Calculated properties

Crystal  Space group  expt.  Theory  Remark  Result
EuPt4B  P6/mmm  -  r²SCAN  -  real relative permittivity (n² − k²) at 633 nm -1.4; imaginary part of the dielectric function at 633 nm 21
monoclinic PSe2  C2/m  -  HSE06  -  calculated VBM–CBM gap 0.88 eV
hexagonal Sr2CaSi6  P6/mmm  -  r²SCAN  elastically unstable  volumetric mass density 3.23 g/cm^3
orthorhombic Cs2RbGaBr4  Imma  -  r2SCAN+rVV10  -  m*_DOS (electrons) 1.7 m_e; 300 K effective density of conduction-band states NC 5.5e+19 per cm³; CB1–CB2 separation 0.68 eV; mh* 2.9 m_e; density-of-states mass md* for holes 4.0 m_e; effective valence band density of states (300 K) 2e+20 per cm³
monoclinic Fe4ZnGa11  P2/m  -  r²SCAN  -  net magnetization 0.00 μB per atom
HgCrCl2  C2/m  -  HSE06  -  calculated VBM–CBM gap 2.72 eV
tetragonal VFe2Ir  P4/mmm  -  r²SCAN  -  saturation magnetisation μ_0M_s 0.84 T; P(EF) -72 %
orthorhombic La6Cu5Ga  Cmmm  -  r²SCAN  -  formation energy -0.20 eV/atom
La2Ir2Ge2C  C2/m  -  r²SCAN  -  elastic stiffness C46 6.4 GPa
hexagonal Fe(BF4)3  P63/m  -  r2SCAN+U+rVV10  -  maximum local spin magnetic moment μ_spin within a sphere 4.17 μB
monoclinic Mn2Pd3Cu2  C2/m  -  r²SCAN  -  net magnetization 0.00 μB per atom
K2SeO4  Pnma  refractive index = 1.5446 (at 589 nm, greatest principal value), refractive index = 1.5413 (orthorhombic, single crystal, at 671 nm, greatest principal value)  r2SCAN shifted to the HSE06 gap  -  refractive index na at 589 nm 1.62; index of refraction along b at a wavelength of 589 nm 1.61; refractive index at 589 nm for light polarized along c 1.61
tetragonal Ca2MgPt4Sn3  P-4m2  -  r²SCAN  -  nearest-neighbour Pt–Sn distance 2.60 Å; nearest-neighbour Mg–Pt distance 2.68 Å; nearest-neighbour Ca–Sn distance 3.37 Å
monoclinic KPd2Sb2  C2/m  -  r2SCAN+rVV10  -  number of 3p electrons per potassium atom in filled states 6.0; occupied K 3p band centre relative to EF -14.47 eV; number of 4d electrons per palladium atom in filled states 9.4; occupied Pd 4d band centre relative to EF -3.32 eV; number of 5s electrons per antimony atom in filled states 1.7; occupied Sb 5s band centre relative to EF -9.58 eV
MgAl2  P63/mmc  -  r²SCAN  -  real relative permittivity (n² − k²) at 633 nm -39; imaginary part of the dielectric function at 633 nm 24
orthorhombic In3Sn  Immm  -  r²SCAN  -  ρλ product along the least favorable axis 10.3 ×10⁻¹⁶ Ω m²
triclinic C24H27N3O8SZn  P1  -  r2SCAN+rVV10  -  main component Vzz of the EFG tensor at Zn -3.15 ×10²¹ V/m²; EFG asymmetry parameter η at the Zn site 0.52; magnitude of the Zn quadrupole coupling constant 9.29 MHz; maximum zinc nuclear quadrupole resonance (NQR) frequency 2.66 MHz; main component Vzz of the EFG tensor at S 3.68 ×10²¹ V/m²; EFG asymmetry parameter η at the S site 0.12
monoclinic KEuW2O8  C2/c  -  r2SCAN shifted to the HSE06 gap  -  photon energy at which the direct absorption coefficient reaches 1 μm⁻¹ 3.51 eV; calculated onset energy in excess of the band gap Eg 0.04 eV; photon energy at which the direct absorption coefficient reaches 10 μm⁻¹ 7.07 eV; direct contribution to the absorption coefficient at 589 nm 0.00 per μm; ideal PCE at 0.5 μm absorber thickness (direct transitions only) 1.2 %
monoclinic Co2RhBr8  C2/m  -  r2SCAN+U+rVV10  -  nearest-neighbour Co–Br distance 2.34 Å; nearest-neighbour Rh–Br distance 2.47 Å
hexagonal ZrAl2B6  P6/mmm  -  r²SCAN  metallic, and in good metals electrons carry most of the heat  K/G 1.51; longitudinal sound velocity 9.64 km/s; shear wave velocity 5.71 km/s; average sound speed v_avg 6.33 km/s; ΘD 900 K; κph,min 2.7 W/mK
orthorhombic BaRhSn4  Cmcm  -  r²SCAN  -  small-sphere absorption in water over the 400–700 nm range 17 μm²/μm³; small-sphere absorption in water over the 700–1350 nm range 4.4 μm²/μm³
triclinic C12H11N3OS  P-1  -  r2SCAN+rVV10 shifted to the HSE06 gap  -  photon energy at which the direct absorption coefficient reaches 1 μm⁻¹ 3.25 eV; calculated onset energy in excess of the band gap Eg 0.05 eV; photon energy at which the direct absorption coefficient reaches 10 μm⁻¹ 3.32 eV; direct contribution to the absorption coefficient at 589 nm 0.00 per μm; ideal PCE at 0.5 μm absorber thickness (direct transitions only) 2.6 %
orthorhombic HoCd3  Cmcm  -  r²SCAN  -  optical reflectivity R at 450 nm 53 %; optical reflectivity R at 550 nm 59 %; optical reflectivity R at 633 nm 62 %; optical reflectivity R at 650 nm 63 %
YAuTe2  Cm  -  r2SCAN+SOC  -  spin splitting of the valence band 26 meV; valence-band spin-splitting constant 0.84 eV Å; spin splitting ΔCB 0.00 meV; conduction-band spin-splitting constant α 0.08 eV Å
Y3CSe2  Immm  -  r²SCAN  -  avg. Bader vol. (Y) 15.2 Å³; avg. Bader vol. (C) 23.1 Å³; avg. Bader vol. (Se) 30.1 Å³
tetragonal ScMg2CSb  P4/mmm  -  r²SCAN  -  ρλ product along the least favorable axis 90.9 ×10⁻¹⁶ Ω m²
tetragonal TiAlGe  P4/nmm  -  r²SCAN  -  real relative permittivity (n² − k²) at 633 nm 13; imaginary part of the dielectric function at 633 nm 21
hexagonal (NH4)2SiF6 (ammonium silicofluoride)  P63mc  -  HSE06  -  calculated smallest direct gap 9.42 eV; calculated energy gap including spin-orbit interaction 9.41 eV
monoclinic Y2Ni3Si2  C2/m  -  r²SCAN  -  bulk elastic modulus 119 GPa
orthorhombic Na2CuP  Cmcm  -  r²SCAN  -  energy offset between the first and second valence bands 0.08 eV
cubic Ac4Al3VO12  Im-3m  -  r2SCAN+U  -  energy above hull (E_hull) 4 meV atom⁻¹; volumetric mass density 8.68 g/cm^3; formation energy per atom including spin-orbit coupling -3.571 eV/atom
tetragonal YNbGe  P4/nmm  -  r²SCAN  -  partial DOS of Y 4d states at EF per eV and Y atom 0.36; partial DOS of Nb 4d states at EF per eV and Nb atom 0.49; partial DOS of Ge 4s states at EF per eV and Ge atom 0.005; partial DOS of Ge 4p states at EF per eV and Ge atom 0.073